First-principles data

the pre-abstraction complex for ReF6 + CH3 → ReF5 + CH3F (gas phase) (triplet spin state) was studied in ωB97M-V//ωB97X-D3(BJ) (remark: not checked against measurements; strong spin-orbit coupling is left out), where its H_rel (298 K, separated reactants as zero) equals 0.3 kJ/mol.

Within r²SCAN+rVV10, one triplet O2 molecule in ZrSiO4 glass (at one cell's bottleneck, in a ring of 1 Zr, 5 Si and 6 O atoms, centred 1.55 Å from the nearest atom of the undisturbed glass, closest contact O to Zr 2.33 Å, at the transition state) (remark: a learned potential made the glass; the search can miss sites where the gas takes an electron or reacts; a lower path may be missing) is found to have a harmonic vibrational frequency of the guest's highest mode with the glass atoms frozen of 1480 1/cm, a guest harm. vib. freq. (2nd highest, glass fixed) of 350 1/cm, a guest harm. vib. freq. (3rd highest, glass fixed) of 310 1/cm, a 4th highest harmonic vibrational wavenumber of the guest in the rigid glass of 290 1/cm and a 5th highest harmonic vibrational wavenumber of the guest in the rigid glass of 260 1/cm.